DFT results

PET-MAD (a learned potential) predicts that N hopping along Ge(for Si⁰)-Si³⁺-CH2(for O) at a Si(110)/SiO2 interface, model A (entry 19: Si-Si 2.37 Å, Si-O-Si 139°) has an energy change in the hop of -0.349 eV and a migration barrier of 3.84 eV.
r2SCAN (our DFT code, on a learned potential's structure, grain ang: 15, mesh ang: 32, relaxed ang: 10) predicts that the P-doped Mo Σ5(310) GB (tight-site substitution) has a segregation energy per defect of -2.40 eV.
PET-MAD (a learned potential) predicts that a Σ5(310) grain boundary in Mo with substitutional C at the loose site has a segregation energy per defect of -0.892 eV and an excess volume of 0.423 Å.
LDA (SIESTA, unrelaxed, minimal basis) gives the Ru (21-30) GB + C interstitial (site #2) a specific resistance of 0.4432 fΩ m².